r2SCAN gives NaCr5S8 [P2/m] a formation energy of -1.10 eV per atom. r2SCAN predicts that Pd2GaSn [P63/mmc] has a formation energy of -0.53 eV per atom.